DFT results

When O on the As site next to Be on the Ga site (O_As–Be_Ga) in zinc blende GaAs (space group F-43m) (q = 0, C3v) is calculated with RPBE at r2SCAN's lattice, the mean O–Ga distance over 3 neighbors of the defect O atom in a 64-site cell with one k-point is 2.031 angstrom and the mean Be–As distance over 3 neighbors of the defect Be atom in a 64-site cell with one k-point is 2.194 angstrom.
We ran r²SCAN on O on the Sb site (O_Sb) in zinc blende GaSb (q = +1, C3v) and found that its mean O–Ga distance over 3 neighbors of the defect O atom in a 64-site cell with one k-point is 2.026 angstrom and its net spin magnetic moment is 0 μ_B.